DFT results

compound & system & theory & remark & formation energy in charge state +1, referenced to the H-passivated site [eV] & formation energy in charge state 0, referenced to the H-passivated site [eV] & formation energy in charge state -1, referenced to the H-passivated site [eV] \\
\hline
threefold-coordinated Si atom with one dangling bond and three Si neighbours, near the interface between SiO₂ and Si(001) & 0.8 Å into Si from interface 2, EF = E_VBM(Si), H₂ molecule reference & HISS & one site in one model; not checked against measurements & 1.25 & 1.22 & 2.37 \\